{"compound": "WZ indium(III) phosphide", "system": "antimony-on-phosphorus substitution, 12.5% Sb-doped", "method": "r2SCAN", "a [Å]": 4.225, "unit cell dimension c [Å]": 6.941, "mean distance between the dopant and its 4 nearest neighbours [Å]": 2.743, "relative change in volume per atom [%]": 4.124}
{"compound": "hexagonal Ir5Co(10-10) surface", "space_group": "P-62m, no. 189", "system": "12.1 Å slab", "method": "PBEsol+DMFT", "remark": "not the ground state", "largest lasting magnetic moment of any d shell in the paramagnetic regime [μ_B]": 0.593, "largest unscreened (instantaneous) d-shell local moment [μ_B]": 1.589, "mass enhancement factor": 1.236}
{"compound": "tetragonal CaMnRhP2", "space_group": "I-4m2, no. 119", "method": "PET-OMat-S (machine-learned potential)", "elastic constant C44 [GPa]": 72.94, "polycrystalline Poisson's ratio ν (Hill average)": 0.179, "longitudinal sound velocity vl (polycrystalline) [km/s]": 5.668, "speed of sound (shear waves, polycrystal) [km/s]": 3.542, "Debye temperature (elastic) [K]": 465.3}
{"compound": "tetragonal AuAlS2", "space_group": "P4_2/m, no. 84", "method": "PBEsol", "bulk elastic modulus [GPa]": 12}
{"compound": "In2Ga13Al9N15P9", "space_group": "Cm", "system": "middle pair", "method": "SevenNet-l3i5 (machine-learned potential)", "remark": "doubtful: the cells may differ in a second way, such as a distortion that only some of them made, so their differences needn't come from the stated change", "pair binding energy (negative = bound) [eV]": -0.724}
{"compound": "tetragonal RbK2H2F", "space_group": "I4/mmm, no. 139", "method": "LDA", "remark": "doubtful: it includes the strain energy of another functional's geometry", "formation energy [eV per atom]": -1.26}
{"compound": "tetragonal BaCaZn", "space_group": "P4/nmm, no. 129", "method": "PBEsol", "bulk elastic modulus [GPa]": 20}
{"compound": "orthorhombic La2Cu4ZnSi3", "space_group": "C222, no. 21", "method": "HISS", "N(E) within ~0.4 eV of EF [states/eV per atom]": 0.318}